Computed values

## WCo2Pt in I-4m2
DFT (PBEsol) results
elastic constant C12: 253.8 GPa
elastic constant C13: 225.1 GPa
elastic constant C33: 481.5 GPa
elastic constant C44: 161.0 GPa
largest spin moment on one atom: 0.964 μB
Poisson's ratio (Hill average): 0.303

## Fe1 Pd3 in I4/mmm, #139
DFT (PBEsol) results
elastic constant C12: 175.8 GPa
elastic constant C13: 170.9 GPa
elastic constant C33: 263.4 GPa
elastic constant C44: 106.3 GPa
largest spin moment on one atom: 3.272 μB
Poisson's ratio (Hill average): 0.337
measured: Fe1 Pd3 (phase not stated): ordered moment 3 μB (for Fe)

## Co1 Ni2 Zn1 in I4/mmm, #139
DFT (PBEsol) results
elastic constant C12: 166.9 GPa
elastic constant C13: 169.8 GPa
elastic constant C33: 267.1 GPa
elastic constant C44: 122.3 GPa
largest spin moment on one atom: 1.513 μB
Poisson's ratio (Hill average): 0.316

## Cu1 Fe1 Hf2 in P4/mmm, #123
DFT (PBEsol) results
elastic constant C12: 109.1 GPa
elastic constant C13: 142.0 GPa
elastic constant C33: 205.5 GPa
elastic constant C44: 48.66 GPa
largest spin moment on one atom: 0.252 μB
Poisson's ratio (Hill average): 0.370